Computed values

Within r2SCAN+rVV10, Rb2U2SnTe6 in C2/m is found to have an electron mass (along a) of 1.1 m_e.

Within r2SCAN+rVV10, C22H15Cl2O6P in P1 is found to have an electron mass (at 6° from [011]) of 10 m_e and an electron mass (at 5° from [110]) of 16 m_e.